DFT results

formula, space group, theory, result
orthorhombic GeO6Si2, C222, r²SCAN, formation energy -2.57 eV per atom
trigonal Ga3InS3Se, P3m1, GW (G₀W₀@PBE), calculated band gap 2.01 eV